First-principles data

Task: estimate the DFT (r2SCAN) result for HgCd4S5 (I-4m2).
Answer: lowest optical phonon at the zone centre (negative if imaginary) 26.15 cm⁻¹, mean lattice thermal conductivity at 300 K 2.441 W/(m K), lattice thermal conductivity across the c axis at 300 K 2.935 W/(m K) and mean lattice thermal conductivity at 300 K with a single isotope of each element 2.496 W/(m K)

Q: What does r2SCAN+rVV10 give for Sb4Te4SeS (P2/m)?
A: The lowest optical phonon at the zone centre (negative if imaginary) is 42.07 cm⁻¹.

Task: estimate the DFT (r2SCAN) result for AlBN2 (R3m) ((0001)-plane biaxial strain: +3%).
Answer: lowest optical phonon at the zone centre (negative if imaginary) 310.9 cm⁻¹

Q: What does DFT-PBEsol give for MgTi3Zr3Se2 (P-62m)?
A: The lowest optical phonon at the zone centre (negative if imaginary) is 119.5 cm⁻¹.

Task: estimate the DFT-PBEsol result for SnBaK2I6 (R3) (+1.6% [11-20] uniaxial strain, lateral dimensions fixed).
Answer: lowest optical phonon at the zone centre (negative if imaginary) 27.01 cm⁻¹

Task: estimate the DFT (r2SCAN) result for CsKAgSb (P21/m) (-2.4% biaxial strain in the (001) plane).
Answer: lowest optical phonon at the zone centre (negative if imaginary) 39.82 cm⁻¹

Q: What does DFT-PBEsol give for WC-type NbN (shear strain of +3.6% between the [11-20] and [0001] directions)?
A: The lowest optical phonon at the zone centre (negative if imaginary) is 487.8 cm⁻¹.

Q: What does rVV10 give for Te2O2I7F (P1)?
A: The lowest optical phonon at the zone centre (negative if imaginary) is 12.35 cm⁻¹.

Q: What does vdW-DF3-opt2 give for CaSr2BN3 (P4/mmm)?
A: The lowest optical phonon at the zone centre (negative if imaginary) is 45.93 cm⁻¹.

Task: estimate the hybrid DFT (HSE06) result for AuAgBa2As2 (P-6m2).
Answer: lowest optical phonon at the zone centre (negative if imaginary) 54.87 cm⁻¹

Task: estimate the SevenNet-0 (machine-learned potential) result for InBi2O4F (C2/m).
Answer: lowest optical phonon at the zone centre (negative if imaginary) 53.25 cm⁻¹

Q: What does r2SCAN+D3(BJ) give for SnMo3S6Se2 (P3m1)?
A: The lowest optical phonon at the zone centre (negative if imaginary) is 16.49 cm⁻¹.

Q: What does DFT (r2SCAN) give for SrBaAsCl (R3m)?
A: The lowest optical phonon at the zone centre (negative if imaginary) is 85.22 cm⁻¹, the mean lattice thermal conductivity at 300 K is 1.215 W/(m K), the lattice thermal conductivity across the c axis at 300 K is 1.467 W/(m K), the lattice thermal conductivity along the c axis at 300 K is 0.711 W/(m K) and the mean lattice thermal conductivity at 300 K with a single isotope of each element is 1.218 W/(m K).

Q: What does DFT-PBEsol give for TiPb2Se2S2 (Fmm2)?
A: The lowest optical phonon at the zone centre (negative if imaginary) is 38.90 cm⁻¹.

Q: What does PET-OMAD-S+D3(BJ) (machine-learned potential) give for Na2KCsS2 (P4mm)?
A: The lowest optical phonon at the zone centre (negative if imaginary) is 75.93 cm⁻¹, the mean lattice thermal conductivity at 300 K is 1.180 W/(m K), the lattice thermal conductivity across the c axis at 300 K is 1.391 W/(m K), the lattice thermal conductivity along the c axis at 300 K is 0.758 W/(m K) and the mean lattice thermal conductivity at 300 K with a single isotope of each element is 1.181 W/(m K).

Q: What does Stillinger-Weber (force field) give for Hg3ZnTe4 (Pm)?
A: The lowest optical phonon at the zone centre (negative if imaginary) is 39.25 cm⁻¹.